Computed values

| Formula | Symmetry | Method | Remark | Result |
|---|---|---|---|---|
| CsCuO | Cmcm | HSE06 | - | calculated band gap 2.20 eV |
| Ge, doped with 10^20.4 cm⁻³ Ga and 10^20 cm⁻³ Sn, grown at 900 °C | - | r2SCAN | in holes, at the solubility limit | log10 of the doping limit in cm⁻³ 20.94 |